* tetragonal ordered Sr0.5Ca0.5 (space group No. 123): r2SCAN unscreened plasma energy of free electrons 3.73 eV, least unscreened plasma energy over polarisations 3.65 eV, lowest plasmon 4.10 eV, width of clear window above plasmon 0.00 eV, plasmonic quality −ε1/ε2 at 633 nm 2.1, sunlight absorbed by an opaque piece 27 %
* matlockite-type SrClF (space group P4/nmm): r2SCAN gap slope with pressure -26.4 meV/GPa, calculated gap slope with log volume 1.43 eV, calculated least direct gap slope with log volume 1.43 eV, hydrostatic bulk modulus 54.2 GPa [experimental value: bulk modulus = 61 GPa]
* tetragonal PaFe2AcO8 (space group No. 119): r2SCAN+U distance to the next valence band of its spin 0.16 eV
* tetragonal Bi4Pd15La (space group No. 123): r2SCAN interband ε2 (0.5 eV) 78, interband ε2 (0.75 eV) 42, interband ε2 (1 eV) 32, interband ε2 (1.25 eV) 25, interband ε2 (1.5 eV) 24, interband ε2 (2 eV) 31
* monoclinic BeTa2P (space group No. 11): r2SCAN electrons per atom (filled shells, Ta 5d) 4.2, band centre from the Fermi level (filled shells, Ta 5d) -3.32 eV, electrons per atom (filled shells, P 3p) 3.4, band centre from the Fermi level (filled shells, P 3p) -6.25 eV
* Sr2Pd3Au (space group R-3m): r2SCAN mean Bader basin volume (Sr) 18.0 Å³, mean Bader basin volume (Pd) 21.7 Å³, mean Bader basin volume (Au) 23.8 Å³
* A15 Cr3Ge: r2SCAN (remark: With all its spins parallel, the crystal lies 74 meV per spin above this order in r2SCAN, which is far less than in the model. So its spins don't follow the model, and none of these values can be relied on) mean spins with what they induce (Cr) 2.07 μB
* monoclinic MnYCl6 (space group No. 5): r2SCAN+U+rVV10 other spins edge below the valence band top 0.89 eV, other spins edge above the conduction band bottom 2.71 eV
* Ba2Cd2O2TeSe (space group P3m1): r2SCAN+rVV10 formation energy -1.82 eV per atom
* monoclinic TaBi2AgO6 (space group No. 14): r2SCAN elastic constant (C11) 186 GPa, elastic constant (C12) 50.1 GPa, elastic constant (C13) 80.4 GPa, elastic constant (C22) 70.5 GPa, elastic constant (C23) 54.3 GPa, elastic constant (C33) 149 GPa
* Ho2PdGe6 (space group Amm2): r2SCAN formation energy -0.52 eV per atom
* orthorhombic Sn7NiLa3 (space group No. 38): r2SCAN states at Fermi level with spin-orbit coupling 0.41 per eV per atom